First-principles data

Task: estimate the PET-OMat-S (machine-learned potential) result for tetragonal CrPt4AuP (chromium platinum gold phosphide) (space group P4/mmm).
Answer: volume 16 Å³/atom

Task: estimate the HSE06 result for BaRuO4 (space group I41/amd) (on the lattice of CaRuO4).
Answer: onset of strong absorption (10 per μm) 4.619 eV, reflectance at 589 nm 13.91 %, refractive index at 589 nm 2.190, extinction coefficient at 589 nm 0.000, refractive index at 193 nm 2.575 and extinction coefficient at 193 nm 0.656

Q: What does r2SCAN+D3(BJ) give for trigonal HfTiVTe6 (hafnium titanium vanadium telluride) (space group P3m1) ((0001) in-plane biaxial strain of -1.6%)?
A: The density of states within about 0.2 eV of the Fermi level is 0.501 states/eV per atom, the spin polarisation near the Fermi level is 43.43 %, the largest spin moment on one atom is 1.667 μB, the energy relative to the unstrained cell is 3.776 meV/atom and the mean in-plane stress, positive in tension is -1.404 GPa.

Task: estimate the LDA result for rhombohedral S9Sb8 (space group R-3m) (remark: doubtful: it includes the strain energy of another functional's geometry).
Answer: energy of formation -0.4 eV/atom

Task: estimate the GGA-PBEsol result for cubic NaScTa2O6 (sodium scandium tantalum oxide) (space group Fm-3m).
Answer: energy of formation -2.6 eV/atom

Q: What does r²SCAN give for KAlSe2 (space group I-42d)?
A: The calculated smallest direct gap is 3.383 eV.

Q: What does LDA give for KBaSb (space group F-43m)?
A: The energy of formation is -0.8 eV/atom.

Q: What does r²SCAN give for tetragonal LuScSi (lutetium scandium silicide) (space group I4/mmm) (-3% biaxial strain in (001), no Poisson relaxation) (remark: doubtful)?
A: The energy relative to the unstrained cell is 25.45 meV/atom.